Calculated properties

formula, space group, system, theory, remark, result, measured
CrGe₂SeS₂, #71, -, DFT-r2SCAN, -, average volume per atom 19.3 Å³/atom, -
Cu4InGa3O8, P2/m, "Pd substituting for Cu (site 2 of 2), 12.5% Pd", DFT-HSE06, -, calculated largest spacing between adjacent energy levels near the Fermi level 1.140 eV; calculated E_gap (HOMO-LUMO) 1.140 eV; total magnetization of the cell 1 μ_B; largest single-site spin moment (m_max) 0.430 μ_B, -
body-centered tetragonal zinc monoxide, -, "(100)-oriented surface, 8.4 Å film", HSE06@PBE, -, E_vac − E_CBM 4.39 eV, ZnO (phase not stated): electron affinity 4.1 eV (from conduction band level relative to vacuum)
Al₃GaO₆, #8, -, SevenNet-0 (machine-learned potential), -, maximum zone-centre vibrational frequency of the computational cell 777.1 cm⁻¹; ΔH_mix relative to Ga₂O₃ (C2/m) and Al₂O₃ (C2/m) 4.819 meV per atom, -
Zn₃SSeTe, #156, "neutral native S interstitial, 36-atom cell, from the pure elements", DFT-PBEsol, -, defect formation energy 1.24 eV, -
TaMoS₄, #187, "neutral missing S atom (next to 3 Mo), 24-atom cell", PBE+D3(BJ), -, DOS within ~0.4 eV of EF 0.438 states/eV per atom, -
Sc₃AlN, #221, "Zn incorporated on the Al sublattice, 1 in 7", DFT-PBEsol, -, DOS within ~0.4 eV of EF 0.417 states/eV per atom, -
SnC₃O₈, #5, "Ge incorporated on the C sublattice (site 2 of 2), 1 in 6", DFT-PBEsol, doubtful, substitution energy -2.49 eV, -